* cubic zinc telluride (ZnTe) (space group F-43m, cubic), missing Zn atom next to a P-for-Te substitution, lowest-energy configuration for each charge state: DD-r²SCAN (remark: the pair may not be bound; not checked against measurements) ε(-2/-3) − Ev 1.79 eV, pressure derivative of the (-2/-3) level position above the valence-band maximum -26 meV/GPa, pressure coefficient of the (-2/-3) transition level relative to the conduction band, as depth below the CBM 132 meV/GPa